Simulation summary

compound & symmetry & system & method & remark & interaction energy of the pair (negative for attraction) [eV] \\
\hline
GaAl3B4CN7 & P1 & far pair & TM & doubtful: it includes the strain energy of another functional's geometry & -1.933 \\
Zr4Ni7PdSb4 & Cmc2_1 & far pair & HSE12s & doubtful: it includes the strain energy of another functional's geometry & -0.042 \\
ZnCo5Al3Si6 & C2/m & middle pair & HSE06 & doubtful: it includes the strain energy of another functional's geometry & 0.666 \\
Mo4Cr2S4AsSe7 & Pm & close pair & rVV10 & doubtful: the cells may differ in a second way, such as a distortion that only some of them made, so their differences needn't come from the stated change & -0.675 \\
Hf6NiPd5Ga6 & P-6 & middle pair & PET-OMat-S (machine-learned potential) & - & -0.027 \\
Co5IrPd6 & Cm & close pair & BEEF-vdW & doubtful: it includes the strain energy of another functional's geometry & 0.089 \\
Ti3Sn12S15P2Se13 & Cm & far pair & rVV10 & doubtful & -0.023 \\
Ba2Pd4SbS7 & P1 & middle pair & optB86b-vdW & doubtful: it includes the strain energy of another functional's geometry & -0.726 \\